{"compound": "bromoform (CHBr3)", "space_group": "P6_3, #173", "system": "at 4 GPa", "method": "DFT (LDA)", "electron effective mass [m₀]": 0.72}
{"compound": "triclinic Ba2Sr2SnS5", "space_group": "P1, #1", "system": "56% unlike-species pairs, P1 ordering", "method": "vdW-DF2", "remark": "doubtful", "electron effective mass [m₀]": 0.49}
{"compound": "He", "space_group": "Fm-3m", "system": "at 4 GPa", "method": "mTASK", "electron effective mass [m₀]": 0.81}
{"compound": "trigonal GeBi2Sb2S7", "space_group": "P-3m1, #164", "method": "r2SCAN+rVV10", "electron effective mass [m₀]": 0.25}
{"compound": "hexagonal ordered Si0.5Ge0.5", "space_group": "P-6m2, #187", "system": "(10-10)-plane biaxial strain: -1.5%", "method": "TASK", "electron effective mass [m₀]": 0.31}
{"compound": "monoclinic C4H9N7", "space_group": "P2_1/m, #11", "system": "at 4 GPa", "method": "r2SCAN+rVV10", "electron effective mass [m₀]": 2.82}
{"compound": "rhombohedral ZnAs2Te", "space_group": "R3m, #160", "system": "(0001)-plane biaxial strain: -0.5%", "method": "r2SCAN+D4", "remark": "doubtful", "electron effective mass [m₀]": 0.22}
{"compound": "orthorhombic ordered W0.5Mo0.5O3", "space_group": "Cmmm, #65", "method": "DFT-PBEsol", "remark": "doubtful: the gap is so narrow that the bands may be inverted", "electron effective mass [m₀]": 0.22}
{"compound": "rhombohedral KGaC2O6", "space_group": "R-3, #148", "method": "WC", "electron effective mass [m₀]": 1.04}
{"compound": "Ca3MgO12", "space_group": "C2", "method": "DFT-r2SCAN", "electron effective mass [m₀]": 1.94}
{"compound": "orthorhombic ZrNAt", "space_group": "Pmmn, #59", "method": "r2SCAN+D3(BJ)", "electron effective mass [m₀]": 0.42}
{"compound": "monoclinic C6H3Br3", "space_group": "C2/c, #15", "method": "r2SCAN+D3(BJ)+SOC", "remark": "doubtful", "electron effective mass [m₀]": 1.29}
{"compound": "CdSiP2 chalcopyrite", "system": "(001)-plane biaxial strain: -0.75%", "method": "DFT-PBEsol", "electron effective mass [m₀]": 0.33}
{"compound": "orthorhombic Na2CdBr4", "space_group": "Cmmm, #65", "system": "-0.75% strain applied along the [001] axis", "method": "DFT-PBEsol", "electron effective mass [m₀]": 0.35}
{"compound": "rhombohedral C6H18Cr2N12", "space_group": "R-3, #148", "system": "at 4 GPa", "method": "optB86b-vdW", "remark": "doubtful", "electron effective mass [m₀]": 3.72}
{"compound": "rhombohedral Pb5Mg2Se2Te5", "space_group": "R3m, #160", "method": "DFT-r2SCAN", "electron effective mass [m₀]": 0.24}
{"compound": "orthorhombic K2PbAs2", "space_group": "Ibam, #72", "method": "DFT-PBEsol", "remark": "doubtful", "electron effective mass [m₀]": 1.12}
{"compound": "rhombohedral BiFeO3", "space_group": "R3c, #161", "method": "DFT-HSE06", "electron effective mass [m₀]": 2.06}
{"compound": "monoclinic C14H8Se2", "space_group": "P2_1/c, #14", "system": "keeping the C14H8S2 lattice", "method": "mBEEF", "electron effective mass [m₀]": 2.03}
{"compound": "monoclinic C4H8N2O4", "space_group": "C2/m, #12", "system": "sheared by +3.6% between the [100] and [010] axes", "method": "GLLB-SC", "remark": "doubtful", "electron effective mass [m₀]": 2.28}
{"compound": "rhombohedral InGaMgO4", "space_group": "R3m, #160", "method": "DFT (LDA)", "electron effective mass [m₀]": 0.25}
{"compound": "orthorhombic Ca2CdTe3", "space_group": "Immm, #71", "system": "keeping the Ca2MgTe3 lattice", "method": "DFT-PBEsol", "electron effective mass [m₀]": 0.76}
{"compound": "rhombohedral RbBiSTe", "space_group": "R3m, #160", "method": "DFT-r2SCAN", "electron effective mass [m₀]": 0.19}
{"compound": "beta-tetrathiafulvalene (C6H4S4)", "system": "at 0.5 GPa", "method": "MGGAC", "remark": "doubtful", "electron effective mass [m₀]": 2.48}
{"compound": "tetragonal MgHfO3", "space_group": "P4mm, #99", "method": "DFT-PBEsol", "electron effective mass [m₀]": 0.39}
{"compound": "Mg2C3", "space_group": "Pnnm", "system": "at 3 GPa", "method": "DFT-r2SCAN", "electron effective mass [m₀]": 0.46}
{"compound": "perovskite KZnF3", "space_group": "Pm-3m, #221", "system": "(110)-plane biaxial strain: +1.2%", "method": "WC", "electron effective mass [m₀]": 0.44}
{"compound": "double perovskite Sr2AlNbO6", "system": "(001)-plane biaxial strain: +1.5%", "method": "LMBJ", "remark": "doubtful", "electron effective mass [m₀]": 1.28}
{"compound": "cubic LiZrIrSi", "space_group": "F-43m, #216", "method": "WC", "electron effective mass [m₀]": 0.44}
{"compound": "triclinic Ag2Mo2O7", "system": "(100)-plane biaxial strain: +1%", "method": "DFT-r2SCAN", "electron effective mass [m₀]": 1.98}
{"compound": "tetragonal ZnTiO3", "space_group": "I4/mcm, #140", "method": "DFT-PBEsol", "electron effective mass [m₀]": 0.30}
{"compound": "triclinic C22H24S2", "space_group": "P-1, #2", "system": "at 2 GPa", "method": "rVV10", "electron effective mass [m₀]": 4.38}